First-principles data

Q: What does r2SCAN+U give for Ba1 Cr3 La3 O12 Ti1 (space group P2/c)?
A: The mean Bader charge (Ba) is 1.55 e, the mean Bader charge (La) is 2.16 e, the mean Bader charge (Cr) is 1.87 e, the mean Bader charge (Ti) is 2.35 e and the mean Bader charge (O) is -1.33 e.

Q: What does DFT-r2SCAN give for L21 Ni$_2$HfAl?
A: The mean Bader charge (Ni) is -1.41 e, the mean Bader charge (Hf) is 1.54 e and the mean Bader charge (Al) is 1.28 e.

Task: estimate the r2SCAN+rVV10 result for Bi3TeBr7 (space group P3m1).
Answer: mean Bader charge (Bi) 1.34 e, mean Bader charge (Te) -0.38 e and mean Bader charge (Br) -0.52 e

Q: What does r2SCAN+rVV10 give for Cs1 Cu1 La2 Se4 (space group Cmcm)?
A: The mean Bader charge (Cs) is 0.78 e, the mean Bader charge (La) is 1.83 e, the mean Bader charge (Cu) is 0.35 e and the mean Bader charge (Se) is -1.20 e.

Task: estimate the DFT-r2SCAN result for LaCu2Sn2 (space group I4/mmm).
Answer: mean Bader charge (La) 1.50 e, mean Bader charge (Cu) -0.31 e and mean Bader charge (Sn) -0.44 e

Task: estimate the DFT-r2SCAN result for Bi2 Pd8 Zr1 (space group P$\bar{1}$).
Answer: mean Bader charge (Zr) 1.74 e, mean Bader charge (Pd) -0.34 e and mean Bader charge (Bi) 0.49 e

Task: estimate the DFT-r2SCAN result for As2 Pd8 Se1 (space group C2/m).
Answer: mean Bader charge (Pd) -0.03 e, mean Bader charge (As) 0.20 e and mean Bader charge (Se) -0.19 e

Q: What does r2SCAN+rVV10 give for RuBi4I2 (space group I4/m)?
A: The mean Bader charge (Ru) is -0.57 e, the mean Bader charge (Bi) is 0.39 e and the mean Bader charge (I) is -0.50 e.

Q: What does r2SCAN+U give for Cu3 O16 W4 Zn1 (space group P1)?
A: The mean Bader charge (Cu) is 1.34 e, the mean Bader charge (Zn) is 1.45 e, the mean Bader charge (W) is 3.17 e and the mean Bader charge (O) is -1.13 e.

Q: What does DFT-r2SCAN give for Ga1 S9 Sb1 Y4 (space group Aea2)?
A: The mean Bader charge (Y) is 2.05 e, the mean Bader charge (Ga) is 1.34 e, the mean Bader charge (Sb) is 1.23 e and the mean Bader charge (S) is -1.20 e.

Q: What does r2SCAN+rVV10 give for Rb4 Se8 U1 Y3 (space group R$\bar{3}$m)?
A: The mean Bader charge (Rb) is 0.79 e, the mean Bader charge (Y) is 1.97 e, the mean Bader charge (U) is 1.86 e and the mean Bader charge (Se) is -1.36 e.

Q: What does DFT-r2SCAN give for Ba1 Ca1 Sn3 (space group Cmce)?
A: The mean Bader charge (Ba) is 1.27 e, the mean Bader charge (Ca) is 1.35 e and the mean Bader charge (Sn) is -0.87 e.

Task: estimate the DFT-r2SCAN result for La3 Si2 Zn2 (space group C2/m).
Answer: mean Bader charge (La) 1.26 e, mean Bader charge (Zn) -0.65 e and mean Bader charge (Si) -1.24 e

Task: estimate the DFT-r2SCAN result for Ge4 Ni4 Sc3 (space group Immm).
Answer: mean Bader charge (Sc) 1.58 e, mean Bader charge (Ni) -0.41 e and mean Bader charge (Ge) -0.78 e

Q: What does DFT-r2SCAN give for Ni1 Pd2 Sb6 (space group P$\bar{3}$1m)?
A: The mean Bader charge (Ni) is -0.19 e, the mean Bader charge (Pd) is -0.53 e and the mean Bader charge (Sb) is 0.21 e.

Q: What does r2SCAN+rVV10 give for Bi2 Hg1 Rb4 (space group R$\bar{3}$m)?
A: The mean Bader charge (Rb) is 0.73 e, the mean Bader charge (Hg) is -0.52 e and the mean Bader charge (Bi) is -1.19 e.

Task: estimate the r2SCAN+rVV10 result for C$_{13}$H$_{19}$NO$_7$ (space group P2$_1$).
Answer: mean Bader charge (C) 0.48 e, mean Bader charge (H) 0.18 e, mean Bader charge (O) -1.18 e and mean Bader charge (N) -1.33 e

Task: estimate the r2SCAN+U+rVV10 result for F16 H4 Mn1 Sb2 (space group P$\bar{1}$).
Answer: mean Bader charge (Mn) 1.71 e, mean Bader charge (Sb) 3.41 e, mean Bader charge (H) 0.76 e and mean Bader charge (F) -0.72 e

Q: What does DFT-r2SCAN give for Al5 Mn1 Pd6 (space group Cmmm)?
A: The mean Bader charge (Mn) is 0.86 e, the mean Bader charge (Pd) is -1.63 e and the mean Bader charge (Al) is 1.79 e.

Q: What does r2SCAN+rVV10 give for Ag1 K1 Se1 (space group P6$_3$/mmc)?
A: The mean Bader charge (K) is 0.79 e, the mean Bader charge (Ag) is 0.14 e and the mean Bader charge (Se) is -0.93 e.

Task: estimate the DFT-r2SCAN result for Hf4IrAs (space group P4/mcc).
Answer: mean Bader charge (Hf) 0.98 e, mean Bader charge (Ir) -2.33 e and mean Bader charge (As) -1.58 e

Task: estimate the DFT-r2SCAN result for Rh1 Sc1 Si1 (space group Pnma).
Answer: mean Bader charge (Sc) 1.61 e, mean Bader charge (Rh) -1.41 e and mean Bader charge (Si) -0.20 e

Task: estimate the DFT-r2SCAN result for Ni1 P1 Sn1 (space group P2$_1$/c).
Answer: mean Bader charge (Ni) -0.17 e, mean Bader charge (Sn) 0.66 e and mean Bader charge (P) -0.49 e

Q: What does r2SCAN+rVV10 give for K2CaSn2S4 (space group C2/m)?
A: The mean Bader charge (K) is 0.82 e, the mean Bader charge (Ca) is 1.50 e, the mean Bader charge (Sn) is 0.88 e and the mean Bader charge (S) is -1.23 e.

Q: What does DFT-r2SCAN give for Ag1 Ba1 Sn2 Zn1 (space group I$\bar{4}$m2)?
A: The mean Bader charge (Ba) is 1.27 e, the mean Bader charge (Ag) is -0.42 e, the mean Bader charge (Zn) is 0.00 e and the mean Bader charge (Sn) is -0.43 e.

Task: estimate the r2SCAN+rVV10 result for Cs2Sc2TeSe3 (space group P3m1).
Answer: mean Bader charge (Cs) 0.75 e, mean Bader charge (Sc) 1.80 e, mean Bader charge (Te) -1.19 e and mean Bader charge (Se) -1.30 e

Q: What does DFT-r2SCAN give for Ca1 Ni4 Sc1 (space group F$\bar{4}$3m)?
A: The mean Bader charge (Ca) is 1.22 e, the mean Bader charge (Sc) is 1.49 e and the mean Bader charge (Ni) is -0.68 e.

Task: estimate the DFT-r2SCAN result for Cu8 N1 O11 (space group Fmm2).
Answer: mean Bader charge (Cu) 1.16 e, mean Bader charge (N) 0.88 e and mean Bader charge (O) -0.92 e

Q: What does r2SCAN+rVV10 give for As2 Ba1 Mg1 (space group I4/mmm)?
A: The mean Bader charge (Ba) is 1.33 e, the mean Bader charge (Mg) is 1.58 e and the mean Bader charge (As) is -1.45 e.

Q: What does DFT-r2SCAN give for Al4 Ba1 Sr2 (space group Immm)?
A: The mean Bader charge (Ba) is 1.20 e, the mean Bader charge (Sr) is 1.31 e and the mean Bader charge (Al) is -0.95 e.

Task: estimate the DFT-r2SCAN result for F6 Na1 Sn1 Tl1 (space group P312).
Answer: mean Bader charge (Na) 0.91 e, mean Bader charge (Tl) 0.94 e, mean Bader charge (Sn) 2.82 e and mean Bader charge (F) -0.78 e

Q: What does r2SCAN+rVV10 give for Cl6 Li1 Na1 Zn2 (space group C2/c)?
A: The mean Bader charge (Na) is 0.88 e, the mean Bader charge (Li) is 0.92 e, the mean Bader charge (Zn) is 1.19 e and the mean Bader charge (Cl) is -0.70 e.